{"formula": "diamond (C)", "case": "S(C)-Mg(C) complex, charge -1, spin 1/2, about Cs symmetry, nucleus: C with 4 C at 1.53 to 1.55 Å, 2.52 Å from the atom with the most spin, mean of 2 alike", "xc": "DD-PBE0 on HSE06 geometries", "remark": "this charge is never the stable one; probably depends on the cell's size", "isotropic ¹³C hyperfine coupling constant [MHz]": 25.4, "¹³C anisotropic hyperfine parameter b (A∥ = a + 2b) [MHz]": 0.56, "site spin magnetisation (Voronoi-cell integration) [electrons]": 0.018}
{"formula": "4H-SiC", "case": "Ti(Si)-Si(C) complex, 4H polytype, charge +3, spin 1/2, on the quasi-cubic site of C and the quasi-cubic site of Si, about Cs symmetry, nucleus: C with 4 Si at 1.87 to 1.90 Å, 3.74 Å from the atom with the most spin, mean of 2 alike", "xc": "DD-PBE0 on HSE06 geometries", "remark": "the ground state is unsure", "isotropic ¹³C hyperfine coupling constant [MHz]": 3.50, "¹³C anisotropic hyperfine parameter b (A∥ = a + 2b) [MHz]": 1.59, "site spin magnetisation (Voronoi-cell integration) [electrons]": 0.012}